Simulation summary

ordered Ga0.2Al0.8Sb [Imm2, orthorhombic], +1.5% biaxial strain in the (100) plane, other dimensions held | DFT (PBEsol) | strain-induced change in total energy: 5.036 meV per atom | ⟨σ∥⟩ (tension positive): 1.814 GPa